Simulation summary

crystal	space group	system	expt.	theory	result
ZrTa2C3	P-3m1	+2.4% uniaxial strain along [0001], other dimensions held	-	r²SCAN	minimum optical phonon frequency ω_min at the Γ point (imaginary modes negative) 85.53 1/cm
Zn₂SeTe	P4̄m2, tetragonal	-	-	MACE-MPA-0 (machine-learned potential)	minimum optical phonon frequency ω_min at the Γ point (imaginary modes negative) 54.78 1/cm
InGaP2	P3m1	-	-	GGA-PBE	minimum optical phonon frequency ω_min at the Γ point (imaginary modes negative) 61.98 1/cm
MgCdF4	Cmmm	-1.5% biaxial strain in the (010) plane	-	DFT-LDA	minimum optical phonon frequency ω_min at the Γ point (imaginary modes negative) -71.80 1/cm
HfSiC₂	R3m, rhombohedral	-	-	GGA-PBEsol	minimum optical phonon frequency ω_min at the Γ point (imaginary modes negative) 125.3 1/cm
SiGe	P3m1, trigonal	(0001) in-plane biaxial strain of +1.2%	-	GGA-PBEsol	minimum optical phonon frequency ω_min at the Γ point (imaginary modes negative) 63.48 1/cm
ScPb₂SbO₆	Fm3̄m, cubic	-	-	GGA-PBE	minimum optical phonon frequency ω_min at the Γ point (imaginary modes negative) -136.1 1/cm
Mg₂Pb₃As₃	P4mm, tetragonal	-	-	MACE-MPA-0 (machine-learned potential)	minimum optical phonon frequency ω_min at the Γ point (imaginary modes negative) 23.12 1/cm
P	Cmce	at 2 GPa	-	DFT-LDA	minimum optical phonon frequency ω_min at the Γ point (imaginary modes negative) 58.82 1/cm
TaNbMo2Ni12	Pmm2	-	-	MACE-MPA-0 (machine-learned potential)	minimum optical phonon frequency ω_min at the Γ point (imaginary modes negative) 87.63 1/cm
HfZrTi₂Se₈	C222, orthorhombic	-	-	GGA-PBEsol	minimum optical phonon frequency ω_min at the Γ point (imaginary modes negative) -66.28 1/cm
chalcopyrite AgInSe₂	I4̄2d, tetragonal	-	-	r²SCAN	minimum optical phonon frequency ω_min at the Γ point (imaginary modes negative) 24.01 1/cm
anatase HfO₂	-	-	HfO2 (phase not stated): electronic permittivity 4 (from refractive index squared), refractive index 1.95 (infrared)	GGA-PBE	minimum optical phonon frequency ω_min at the Γ point (imaginary modes negative) 113.3 1/cm; mean electronic dielectric constant ε_∞ 4.080; polarization-averaged long-wavelength refractive index 2.020; birefringence Δn (n_e − n_o) -0.023
CsAgMgSe₂	P4̄m2, tetragonal	-	-	DFT-LDA	minimum optical phonon frequency ω_min at the Γ point (imaginary modes negative) -64.07 1/cm
CaAl₂HfO₆	P4/mmm, tetragonal	-	-	GGA-PBE	minimum optical phonon frequency ω_min at the Γ point (imaginary modes negative) -209.0 1/cm
Al3BP4	P-43m	-	-	GGA-PBE	minimum optical phonon frequency ω_min at the Γ point (imaginary modes negative) 157.1 1/cm; mean electronic dielectric constant ε_∞ 9.277